underdense amorphous InGaZnO4 of density 5.53 g/cm³, Zn atom (bonded to 4 O at 1.92 to 2.25 Å), sample 6, generated by quenching, no defect introduced / r2SCAN meta-GGA (remark: such values missed their lab check; a learned potential made the glass) / quadrupole coupling C_Q of ⁶⁷Zn 29.0 MHz / field-gradient asymmetry η 0.83
the reaction CCCHCO* → CHCO* + C2* on W(110) / r²SCAN+rVV10//rev-vdW-DF2 (remark: the same calculation in rev-vdW-DF2 missed its lab check) / activation barrier from the adsorbed reactant 0.74 eV
amorphous In-Zn oxide (In:Zn = 1:2), In atom (neighbours O at 2.06, 2.11, 2.14, 2.17 and 2.20 Å; nearest metal Zn at 2.99 Å; 2.36 Å from the defect) at an O vacancy (charge +2; the missing O was bonded to 3 In and 2 Zn; nearest metals Zn at 2.2 Å, In at 2.4 Å, In at 2.4 Å, Zn at 2.4 Å and In at 2.6 Å) / r²SCAN ΔSCF (remark: not checked against measurements; a learned potential made the glass; without the cell's charged background, about 0.2 eV higher per unit of positive charge) / core-level In 3d binding-energy shift (relative to its element's mean in the defect-free film) 0.20 eV
methanol on clean Ir(111), undissociated, 0.98 molecules/nm² / r²SCAN+rVV10 / net Bader charge on the adsorbate 0.09 e / work function change on adsorption -0.91 eV